Simulation summary

With RPBE//r2SCAN+rVV10, we obtain for the etch step CHF3(g) → CHF2 (on 1 Pt) + F (on 1 Pt) (CHF3 breaking its C-F bond) on bare Pt(111) (1.07 nm² cell) (remark: not checked against measurements; its electronic state is in doubt) a reaction barrier with respect to the adsorbed reactant of 2.42 eV, a transition state energy with respect to the separated reactants of 2.61 eV, a reverse reaction barrier of 1.54 eV and a max_(i<j) (Ej − Ei) along the reaction path of 2.61 eV.
With rev-vdW-DF2//r2SCAN+rVV10, we obtain for the ligand transfer F* + SiCl4 → Cl* + SiFCl3, which hands Cl to a top Si atom (originally bonded to 3 O and 1 F) on am-SiO2 with 4.1 F per nm² of surface (simulation cell with a 1.45 nm² cross-section parallel to the surface) (remark: r2SCAN+rVV10 missed its lab check on barriers; one patch of a glass that a learned potential made) a reaction barrier with respect to the adsorbed reactant of 2.05 eV, a transition state energy with respect to the separated reactants of 1.60 eV, a reverse activation energy from the adsorbed products of 1.51 eV and a largest cumulative energy rise from any state to a later one on the reaction and desorption pathway of 2.05 eV.
Calculations on the reaction GeH4(g) + Cl* → H* + GeH3Cl(g) (exchange with a surface group; the two bonds swap partners) at a surface Ge atom on Cl-passivated Ge(111) (cell cross-section 1.25 nm² parallel to the surface) with HSE06-D3(BJ)//r2SCAN+rVV10 (remark: not checked against measurements) yield an activation energy with respect to the adsorbed reactant of 1.79 eV, an ETS relative to separated reactants of 1.60 eV, a reverse activation energy from the adsorbed products of 1.92 eV and a max(Ej − Ei) over all states i and later states j of the reaction path, including the desorbed state of 1.79 eV.
With HSE06-D3(BJ)//r2SCAN+rVV10, we obtain for the reaction GaH(g) + H* → GaH2* (insertion in a surface bond) at a surface Ga atom on H-covered GaN(0001) (H on three top atoms in four, 1.05 nm² cell) (remark: not checked against measurements) an activation energy with respect to the adsorbed reactant of 1.79 eV, an ETS relative to separated reactants of -0.90 eV and an Ea,rev of 1.60 eV.
Calculations on the reaction MoCl5 → MoCl4* + Cl* at a full inhibitor layer of acetylacetone (enol) (bound by Hacac + OH* → C5H7O2* + H2O; 2.8 per nm²), less one molecule per cell, on wurtzite CoO(0001) with 5.7 bridging OH per nm² (a model of cobalt's native oxide) (1.40 nm² cell) with HSE06-D3(BJ)//r2SCAN+rVV10 (remark: not checked against measurements; its electronic state is in doubt) yield an energy barrier with respect to the adsorbed state of 1.23 eV.
Calculations on the ligand transfer F* + Hhfac → hfac* + HF, which hands hfac to the added Hf atom (originally bonded to 6 F) on HfF4(100) with one added HfF4 unit (1.52 nm² cell) with RPBE//r2SCAN+rVV10 (remark: r2SCAN+rVV10 missed its lab check on barriers; a lower path may exist) yield a reaction barrier with respect to the adsorbed reactant of 0.96 eV, a transition state energy with respect to the separated reactants of 0.95 eV and a reverse activation energy from the adsorbed products of -0.25 eV.
Calculations on the reaction [C6H3N3]H* + RuO4 → [C6H3N3]ORuO2(OH)* at a full inhibitor layer of benzotriazole (bound by benzotriazole → C6H4N3* + ½ H2; 5.0 per nm²) on TiN (100), bare (cell footprint 1.78 nm²) with optB88-vdW//r2SCAN+rVV10 (remark: not checked against measurements; from a constrained structure, not a true saddle; the adsorbed precursor is ionized, so this holds only at about one per cell; the true top may be higher) yield an energy barrier with respect to the adsorbed state of 0.70 eV.
Calculations on the reaction O-H* + Si(nPr)(OMe)3 → O-Si(nPr)(OMe)2* + MeOH (Si(nPr)(OMe)3 = trimethoxy(propyl)silane) on amorphous MoO3 with 4.1 × 10¹⁴ OH/cm² (model of Mo native oxide) (cell footprint 1.46 nm²) with rev-vdW-DF2//r2SCAN+rVV10 (remark: r2SCAN+rVV10 missed its lab check on barriers; a lower path may exist; one patch of a glass that a learned potential made) yield an energy barrier with respect to the adsorbed state of 0.98 eV and an ETS relative to the separated reactants of 0.00 eV.
Calculations on the reaction MoO2Br2 → MoO2Br2(HO)* (in which the surface's Si-O bond parts, with what it took from the surface in brackets) on (0001) surface of β-Si3N4 with 6.0 OH and 6.0 NH groups per square nanometre (cell footprint 1.50 nm²) with rev-vdW-DF2//r2SCAN+rVV10 (remark: r2SCAN+rVV10 missed its lab check on barriers; the slab has a lower form) yield an energy barrier with respect to the adsorbed state of 1.54 eV and an ETS relative to the separated reactants of 0.89 eV.
Calculations on the etch step (*C)3SiF + HF(g) → (*C)2SiF2 + *CH (HF breaking the Si-C back bond) on 4H-SiC(0001), with one H on each top Si atom (0.98 nm² cell) with HSE06-D3(BJ)//r2SCAN+rVV10 (remark: r2SCAN+rVV10 missed its lab check on barriers; on the hexagonally stacked one of this polytype's two terraces) yield a reaction barrier measured from the adsorbed initial state of 2.67 eV, a TS energy relative to isolated reactants of 2.43 eV and an Ea,rev of 1.50 eV.
With RPBE//r2SCAN+rVV10, we obtain for the etch step (*Si)2(*SiH)SnF + HF(g) + H2O(g) → (*Si)2SnF2 + *SiH2 + H2O(g) (HF breaking the Sn-Si dimer bond, with H2O as the proton's relay; Sn in place of the reacting Si atom) on (2×1)-reconstructed Si(100) surface with each dimer atom capped by a single H (computational cell spanning 1.18 nm² in the surface plane) (remark: r2SCAN+rVV10 missed its lab check on barriers) a reaction barrier measured from the adsorbed initial state of 1.56 eV, a TS energy relative to isolated reactants of 1.06 eV and a reverse activation energy relative to the adsorbed products of 1.16 eV.
Calculations on the reaction Ti(NMe2)4 → C8H23N4Ti* + H* (by C-H scission; Ti(NMe2)4 = tetrakis(dimethylamido)titanium) on bare W(110) (1.13 nm² cell) with rev-vdW-DF2//r2SCAN+rVV10 (remark: r2SCAN+rVV10 missed its lab check on barriers) yield an energy barrier with respect to the adsorbed state of 0.35 eV and an ETS relative to the separated reactants of -2.94 eV.
Calculations on the ligand transfer F* + SiCl4 → Cl* + SiFCl3, which hands Cl to a top In atom (originally bonded to 6 F) on InF3(01-12) (1.17 nm² cell) with ωB97M-V//r2SCAN+rVV10 (remark: r2SCAN+rVV10 missed its lab check on barriers) yield a reaction barrier with respect to the adsorbed reactant of 0.33 eV, a transition state energy with respect to the separated reactants of -0.12 eV, a reverse activation energy from the adsorbed products of 0.94 eV and a largest cumulative energy rise from any state to a later one on the reaction and desorption pathway of 0.33 eV.
With r2SCAN+rVV10, we obtain for the etch step F2(g) → F (on 1 Hf and 1 O) + F (on 2 Hf) (F2 breaking its F-F bond) on bare m-HfO2(001) surface (simulation cell with a 1.06 nm² cross-section parallel to the surface) (remark: not checked against measurements; no saddle was found; the surface is metastable, as it has a lower form) an ETS − EIS of 0.00 eV.
With HSE06-D3(BJ)//r2SCAN+rVV10, we obtain for the etch step (*Si)GeCl3 + *Si-Cl → *Si-*Si + GeCl4(g), where the two that stay were already bonded before the step (GeCl4 leaving, with a neighbour's Cl; once the site has reacted with 2 Cl2) on Si0.5Ge0.5(100)-(2×1), with one Cl on each dimer atom (at a site where one Ge atom starts bonded to Cl at 2.17, Cl at 2.17, Cl at 2.17, Si at 2.52 Å, 1.22 nm² cell) (remark: r2SCAN+rVV10 missed its lab check on barriers; a lower path may exist; includes the strain of a crowded layer; one random arrangement of the alloy) an activation barrier of 0.67 eV, a reverse activation energy from the adsorbed products of 0.65 eV and a largest cumulative energy rise from any state to a later one on the reaction and desorption pathway of 0.67 eV.
Calculations on the reaction C6H13S* + H* → HexSH at a full inhibitor layer of hexanethiol (bound by HexSH + OH* → C6H13S* + H2O; 4.5 per nm²) on amorphous Al2O3 with 7.2 OH per nm² (1.11 nm² cell) with HSE06-D3(BJ)//r2SCAN+rVV10 (remark: r2SCAN+rVV10 missed its lab check on layers' densities and losses; one patch of a glass that a learned potential made; the slab has a lower form) yield an activation energy of 1.05 eV, a ΔE_rxn (adsorbed products) of 0.28 eV, a reaction energy to the separated products of 1.71 eV and a gaseous product desorption energy of 1.43 eV.
Calculations on the reaction O-H* + HfCl4 → O-HfCl3* + HCl at a full inhibitor layer of acetic acid (bound by AcOH + OH* → C2H3O2* + H2O; 3.4 per nm²), less one molecule per cell, on model native oxide of W: a-WO3, 4.1 OH nm⁻² (cell footprint 1.46 nm²) with r2SCAN+rVV10 (remark: not checked against measurements; a structure isn't fully relaxed; one patch of a glass that a learned potential made) yield an energy barrier with respect to the adsorbed state of 0.92 eV.
With RPBE//r2SCAN+rVV10, we obtain for the reaction Ru(dmbd)(CO)3 → Ru(dmbd)(CO)2* + CO* (Ru(dmbd)(CO)3 = tricarbonyl(2,3-dimethylbutadiene)ruthenium) on bare (001) face of TiSi2 in the C54 structure (Strukturbericht notation) (cell footprint 1.57 nm²) (remark: r2SCAN+rVV10 missed its lab check on barriers; other bonds change too; the slab has a lower form) an energy barrier with respect to the adsorbed state of 0.75 eV and an ETS relative to the separated reactants of 0.17 eV.
With RPBE//r2SCAN+rVV10, we obtain for the reaction SiH2* → SiH* + H* (decomposition of an adsorbed fragment; the group's H moves to a surface Si atom that is two bonds from its site) bridging the two atoms of one dimer (Si and Si) on otherwise uncovered Si(001)-2×1 surface, one P atom buried just below the reacting site (cell cross-section 2.36 nm² parallel to the surface) (remark: r2SCAN+rVV10 missed its lab check on barriers) an activation barrier of 0.64 eV and an Ea,rev of 0.84 eV.
With RPBE//r2SCAN+rVV10, we obtain for the reaction Si(OH)(OtBu)3 → Si(OH)(OtBu)2* + OtBu* (Si(OH)(OtBu)3 = tris(tert-butoxy)(hydroxy)silane) on bare Ru(0001) (1.01 nm² cell) (remark: r2SCAN+rVV10 missed its lab check on barriers; crowded by its periodic images) an energy barrier with respect to the adsorbed state of 1.91 eV and an ETS relative to the separated reactants of 2.56 eV.
With PBE0-D3(BJ) on r2SCAN+rVV10 geometries, we obtain for the reaction Hf-O + H2O → Hf-OH + H-O of one molecule with one Hf-O bond in HfSiO4 glass (reaction at Hf in 6-fold O coordination, cleaving a representative 1.98 Å bond to O that links 1 Si and 1 Hf at an angle of 134°) (remark: barely checked against measurements; a learned potential made the glass; other bonds change too; probably about 0.2 eV too low, to judge by coupled cluster on molecules; the search is unsure in glasses with a metal; includes the molecule's move from another atom, where it may react more easily; the attacked bond doesn't fully break) an Ea (from the molecule's lowest state next to the bond) of 1.72 eV.
With r2SCAN+rVV10, we obtain for the reaction Si2H6(g) → SiH3* + SiH3* (dissociative adsorption; SiH3 goes to the As atom and SiH3 to the Si atom) at the two atoms of one dimer (bare Si and bare As) on otherwise H-covered Si(001)-2×1 (2.36 nm² cell) (remark: this method missed its lab check on barriers) an activation energy with respect to the adsorbed reactant of 0.46 eV, an ETS relative to separated reactants of 0.11 eV, an Ea,rev of 0.69 eV and a ΔE‡_overall, largest rise from any state to a subsequent one of 0.46 eV.
Calculations on the ligand transfer F* + Al(CH3)3 → CH3* + AlF(CH3)2, which hands CH3 to a top Al atom (originally bonded to 5 F) on α-AlF3(01-12), five-coordinated site (simulation cell with a 1.92 nm² cross-section parallel to the surface) with rev-vdW-DF2//r2SCAN+rVV10 (remark: r2SCAN+rVV10 missed its lab check on barriers; a lower path may exist; no saddle was found) yield a reaction barrier with respect to the adsorbed reactant of 2.26 eV.
With rev-vdW-DF2//r2SCAN+rVV10, we obtain for the reaction C6H6N* + H2O → aniline + OH* at a full inhibitor layer of aniline (bound by aniline → C6H6N* + ½ H2; 2.0 per nm²) on bare Co(0001) slab (cell footprint 1.47 nm²) (remark: r2SCAN+rVV10 missed its lab check on layers' densities and losses; an unconfirmed saddle; includes a rearrangement of the surface; the reference surface isn't in its lowest form; the saddle covers only part of the step; the top comes before the co-reactant splits) an energy barrier with respect to the adsorbed state of 0.06 eV.